Computed values

Within revPBE, a (101̄0)-oriented WZ aluminium arsenide surface (t_film = 17.4 Å) is found to have a theoretical Eg^dir of 1.779 eV. Measurements on bulk AlAs (zincblende, F-43m) find a smallest direct gap of 3.03 eV (300 K, excitonic gap, high impurity content, photoluminescence).